Computed values

- cerium nickel silicide (Ce3Ni6Si2) in Im-3m: DFT-PBEsol log10 of the Kondo temperature in K 3.8, share of the time for which Ce's 4f shell is empty, in the Kondo model 45 %, depth of Ce's 4f level below the Fermi level, without mixing 0.80 eV, mean strength of the 4f shell's mixing over the 3 eV below the Fermi level 210 meV